Simulation summary

LuYO3 (P3m1) was studied in DFT (LDA), where its hole mass (harmonic mean over directions) equals 0.798 m_e, its shear modulus (Hill average) equals 57.89 GPa, its Young's modulus (Hill average) equals 156.2 GPa, its elastic constant C11 equals 293.0 GPa and its elastic constant C12 equals 173.7 GPa.
AlGaO3 (R-3) was studied in DFT (PBE), where its hole mass (harmonic mean over directions) equals 1.628 m_e.
Within DFT (PBE), cubic CaTiO3 (Pm-3m) (at 3 GPa) (remark: doubtful) is found to have a hole mass (harmonic mean over directions) of 1.137 m_e.
Lu2YAlO6 (I4/m) was studied in DFT (PBEsol) (remark: doubtful), where its hole mass (harmonic mean over directions) equals 1.245 m_e.